When Ca on Y's site next to N on O's site in cubic Y2O3 (space group Ia-3) (charge +2, spin 1, on the Y site with 6 O at a mean 2.28 Å, about C1 symmetry, nucleus: Ca with 5 O at 2.22 to 2.39 Å and 1 N at 2.45 Å, part of the defect, 2.45 Å from the atom with the most spin) is calculated with HSE06 (remark: the isotropic part lacks core polarization), the ⁴³Ca Fermi contact coupling is 2.08 MHz and the anisotropic ⁴³Ca hyperfine constant b (A∥ = a + 2b) is -0.79 MHz.